Simulation summary

1. monoclinic AlSbSe (space group P2_1/m): LDA hole eff. mass (directional harmonic avg.) 0.796 m₀
2. tetragonal Ti2MnPd2CoAl2 (space group P-4m2): N12 near-Fermi-level density of states (DOS, window half-width ≈ 0.2 eV) 0.638 states/eV per atom, near-E_F spin polarization -10.32 %